Crystal; Space group; Case; Theory; Result; experimental value
Ca2LaGaS5; Pnma; -; r2SCAN meta-GGA; "D_calc 3.60 g/cm3; energy relative to competing phases 26 meV/atom; crystal binding energy relative to isolated atoms 4.87 eV atom⁻¹"; -
AlO(NO3); Pmn21; no spin; r²SCAN+rVV10; "D_calc 2.68 g/cm3; crystal binding energy relative to isolated atoms 4.78 eV atom⁻¹"; -
orthorhombic WZrNiN₄; Pnma; -; r2SCAN meta-GGA; "D_calc 7.75 g/cm3; crystal binding energy relative to isolated atoms 6.10 eV atom⁻¹"; -
ScGaSiO5; C2/m; no spin; r2SCAN meta-GGA; "D_calc 3.55 g/cm3; crystal binding energy relative to isolated atoms 6.17 eV atom⁻¹"; -
tetragonal ZnRhW₂; P4/nmm; -; r2SCAN meta-GGA; "D_calc 15.15 g/cm3; energy relative to competing phases 275 meV/atom; crystal binding energy relative to isolated atoms 5.68 eV atom⁻¹; density of states at the Fermi level 0.69 per eV per atom"; -
rhombohedral TaTi₂C₂; R3̄m; -; r2SCAN meta-GGA; "D_calc 8.09 g/cm3; energy relative to competing phases 64 meV/atom; crystal binding energy relative to isolated atoms 7.32 eV atom⁻¹; density of states at the Fermi level 0.43 per eV per atom"; -
InBi; F-43m; -; r²SCAN+rVV10; "D_calc 7.10 g/cm3; energy relative to competing phases -39 meV/atom; crystal binding energy relative to isolated atoms 2.64 eV atom⁻¹; density of states at the Fermi level 0.02 per eV per atom"; -
tetragonal CuGe₂Sb₂; P4/mmm; -; r²SCAN+rVV10; "D_calc 6.95 g/cm3; energy relative to competing phases 218 meV/atom; crystal binding energy relative to isolated atoms 3.35 eV atom⁻¹; density of states at the Fermi level 0.42 per eV per atom"; -
TiGe3; P21/m; -; r2SCAN meta-GGA; "D_calc 5.76 g/cm3; energy relative to competing phases 92 meV/atom; crystal binding energy relative to isolated atoms 4.32 eV atom⁻¹; density of states at the Fermi level 0.26 per eV per atom"; -
CaNiPd6; Fm-3m; -; r2SCAN meta-GGA; "D_calc 9.90 g/cm3; energy relative to competing phases 80 meV/atom; crystal binding energy relative to isolated atoms 4.13 eV atom⁻¹; density of states at the Fermi level 0.92 per eV per atom"; -
triclinic CrFe₅Ni₃Li₆O₁₅; P1̄; -; r²SCAN+U; "D_calc 4.84 g/cm3; energy relative to competing phases 33 meV/atom"; -
monoclinic InRhO₄H₂; Pm; -; r²SCAN+rVV10; "D_calc 6.52 g/cm3; energy relative to competing phases 36 meV/atom; crystal binding energy relative to isolated atoms 4.38 eV atom⁻¹"; -
orthorhombic MnLaBaF₇; P2₁2₁2₁; -; r²SCAN+U; "D_calc 5.26 g/cm3; energy relative to competing phases 23 meV/atom"; -
tetragonal ZnBaO; P4/nmm; -; r2SCAN meta-GGA; "D_calc 6.04 g/cm3; energy relative to competing phases 177 meV/atom; crystal binding energy relative to isolated atoms 3.81 eV atom⁻¹; density of states at the Fermi level 0.15 per eV per atom"; -
CsCl-type RuSi; Pm3̄m; -; DFT-LDA; "D_calc 8.85 g/cm3; energy relative to competing phases -75 meV/atom; density of states at the Fermi level 0.12 per eV per atom"; density 8.5 g/cm³ (β, B2)
antifluorite Na₂Se; -; -; SCAN; D_calc 2.72 g/cm3; density 2.58 g/cm³ (CaF2 type)
Cd2BeTe3; P31; -; r²SCAN+rVV10; "D_calc 5.71 g/cm3; energy relative to competing phases 24 meV/atom; crystal binding energy relative to isolated atoms 2.82 eV atom⁻¹"; -
CoTiN; P4/nmm; -; r2SCAN meta-GGA; "D_calc 6.56 g/cm3; energy relative to competing phases 89 meV/atom; crystal binding energy relative to isolated atoms 5.94 eV atom⁻¹; density of states at the Fermi level 0.42 per eV per atom"; -
orthorhombic BeY₂Si₂; Cmcm; -; r2SCAN meta-GGA; "D_calc 4.19 g/cm3; energy relative to competing phases 37 meV/atom; crystal binding energy relative to isolated atoms 5.03 eV atom⁻¹; density of states at the Fermi level 0.28 per eV per atom"; -
tetragonal PtPd₂Fe; P4/mmm; -; r2SCAN meta-GGA; "D_calc 13.29 g/cm3; energy relative to competing phases 3 meV/atom; crystal binding energy relative to isolated atoms 4.85 eV atom⁻¹; density of states at the Fermi level 0.62 per eV per atom"; -
triclinic AgCu₂P₂; P1; -; r²SCAN+rVV10; "D_calc 6.41 g/cm3; energy relative to competing phases 62 meV/atom; crystal binding energy relative to isolated atoms 3.76 eV atom⁻¹; density of states at the Fermi level 0.20 per eV per atom"; -
Sc4Pt4BiSb3; P-43m; -; r2SCAN meta-GGA; "D_calc 9.79 g/cm3; energy relative to competing phases 2 meV/atom; crystal binding energy relative to isolated atoms 5.31 eV atom⁻¹"; -
trigonal Sn₃LaSi₃; P3̄; -; r2SCAN meta-GGA; "D_calc 5.63 g/cm3; crystal binding energy relative to isolated atoms 4.20 eV atom⁻¹; density of states at the Fermi level 0.364 per eV per atom"; -
Y5C3P; P63/mmc; -; r2SCAN meta-GGA; "D_calc 4.27 g/cm3; energy relative to competing phases 227 meV/atom; crystal binding energy relative to isolated atoms 5.74 eV atom⁻¹; density of states at the Fermi level 0.37 per eV per atom"; -
Ni7S16; R-3; -; r2SCAN meta-GGA; "D_calc 4.23 g/cm3; energy relative to competing phases 16 meV/atom; crystal binding energy relative to isolated atoms 3.85 eV atom⁻¹; density of states at the Fermi level 0.20 per eV per atom"; -
monoclinic Ru₂TiO₇; P2₁/c; -; r²SCAN+rVV10; "D_calc 5.77 g/cm3; energy relative to competing phases 8 meV/atom; crystal binding energy relative to isolated atoms 5.58 eV atom⁻¹"; -
Ag2MgSnSe4; I-42m; -; r²SCAN+rVV10; "D_calc 5.19 g/cm3; energy relative to competing phases 32 meV/atom; crystal binding energy relative to isolated atoms 3.35 eV atom⁻¹"; -
trigonal Nb₃MnLi₃O₇; P3m1; -; r²SCAN+U; "D_calc 5.59 g/cm3; energy relative to competing phases 38 meV/atom"; -
Li3Nb3Mo4B20; P2/m; -; r2SCAN meta-GGA; "D_calc 5.55 g/cm3; energy relative to competing phases 103 meV/atom; crystal binding energy relative to isolated atoms 6.16 eV atom⁻¹; density of states at the Fermi level 0.21 per eV per atom"; -
orthorhombic PdRb₂Se₂; Immm; -; r²SCAN+rVV10; "D_calc 5.02 g/cm3; energy relative to competing phases -53 meV/atom; crystal binding energy relative to isolated atoms 3.35 eV atom⁻¹"; -
monoclinic Cr₂ZnMgCu₂Li₂O₈; P2/m; -; r²SCAN+U; D_calc 5.22 g/cm3; -
rhombohedral InScN₂; R3̄m; -; r2SCAN meta-GGA; "D_calc 6.50 g/cm3; energy relative to competing phases 117 meV/atom; crystal binding energy relative to isolated atoms 5.02 eV atom⁻¹"; -